At the HSE level, a Si dangling bond (backed by two Si and one Ge, a model of the Pb1 centre) with added SH near the interface of SiO<sub>2</sub> on Si<sub>0.75</sub>Ge<sub>0.25</sub>(001) coherently strained to Si (1.0 angstroms inside the Si<sub>0.75</sub>Ge<sub>0.25</sub> from interface 1) (remark: one site in one model; the site was built around H, so may be tight; a lower structure may be missing; the passivant also bonds to other atoms; its depth differs with its charge; not checked against measurements) shows a passivation reaction energy (negative if exothermic) exchanging atoms with orthorhombic S8 and H2 molecules (Fermi level at mid-gap of Si0.75Ge0.25) of -0.89 eV and a passivation reaction energy (negative if exothermic) from H<sub>2</sub>S, releasing 1/2 H<sub>2</sub>, Fermi level at mid-gap of Si<sub>0.75</sub>Ge<sub>0.25</sub> of -0.47 eV.
At the HSE level, Si_3≡Si• plus SH near the Si(001) interface with Si<sub>2</sub>N<sub>2</sub>O (distance from interface 2 into the Si: 1.0 Å) (remark: one site in one model; the site was built around H, so may be tight; a lower structure may be missing; its depth differs with its charge; not checked against measurements) shows a passivation reaction energy (negative if exothermic) exchanging atoms with orthorhombic S8 and H2 molecules (Fermi level at mid-gap of Si) of -0.23 eV and a ΔE<sub>pass</sub> (from H<sub>2</sub>S, 1/2 H<sub>2</sub> released, E<sub>F</sub> at Si midgap, negative if exothermic) of 0.19 eV.